First-principles data

r2SCAN run on Be22Re in Fd-3m finished: unscreened plasma energy of the conduction electrons = 3.78 eV, absorptance averaged over the solar spectrum in the opaque limit = 43 %, luminous transmittance of a 10 nm thick film = 21 %, average interband ε₂ between 800 and 2500 nm = 32
r2SCAN shifted to the HSE06 gap + SOC run on BiPSnSr2 in P21/m finished: real part of the refractive index for E ∥ b at 589 nm = 3.72, refractive index at 589 nm in a direction 52° from the a axis = 3.38, refractive index at 589 nm at 36° to the c axis = 4.39